Simulation summary

According to r2SCAN+rVV10, the (100) surface of PbGa2GeS6 [Fdd2] has a surface energy of 0.53 J/m2.
At the r2SCAN level, the (111) surface of YBiO4 [P2/c] shows a surface energy of 1.01 J/m2.
At the r2SCAN level, a (001)-oriented N5 Ta4 surface [I4/m] shows a surface energy of 1.53 J/m2.
At the r2SCAN+rVV10 level, a (0001)-oriented Ta1 Te4 Ti1 surface [P-3m1] shows a surface energy of 0.20 J/m2.
At the r2SCAN+rVV10 level, a (001)-oriented ordered CuTe0.75S0.25 surface [Pmn2_1] shows a surface energy of 0.41 J/m2.
At the r2SCAN level, the (107) surface of Fe2Co3 [I4/mmm] shows a surface energy of 2.81 J/m2.
According to r2SCAN+rVV10, a (201)-oriented Al1 Se3 Y1 surface [Pm] (remark: perhaps lowered by a distortion) has a surface energy of 0.51 J/m2.
According to r2SCAN, the (110) surface of A15 Nb3Pt [Pm-3n] has a surface energy of 2.73 J/m2.